We ran PET-OMat-S (machine-learned potential) on A15 SnTa3 and found that its G_Hill is 35.72 GPa, its E_VRH is 100.4 GPa, its elastic stiffness c11 is 241.1 GPa, its elastic stiffness c12 is 145.0 GPa, its elastic stiffness c44 is 29.25 GPa and its ν (Hill average) is 0.406.
When BaIrLa2 [R-3m] is calculated with PET-OMat-S (machine-learned potential), the G_Hill is 8.93 GPa, the E_VRH is 23.11 GPa, the elastic stiffness c11 is 47.76 GPa, the elastic stiffness c12 is 15.05 GPa, the elastic stiffness c13 is 8.74 GPa and the elastic stiffness c33 is 21.88 GPa.
We ran PET-MAD-S 1.6 (machine-learned potential) on C4MoNb3 [R-3m] and found that its G_Hill is 115.9 GPa, its E_VRH is 301.8 GPa, its elastic stiffness c11 is 401.1 GPa, its elastic stiffness c12 is 163.4 GPa, its elastic stiffness c13 is 200.2 GPa and its elastic stiffness c33 is 351.1 GPa.
When Nb2Rh2SbTl [I-42d] is calculated with PET-OMAD-S (machine-learned potential), the G_Hill is 57.82 GPa, the E_VRH is 154.5 GPa, the elastic stiffness c11 is 232.4 GPa, the elastic stiffness c12 is 120.2 GPa, the elastic stiffness c13 is 117.8 GPa and the elastic stiffness c33 is 236.0 GPa.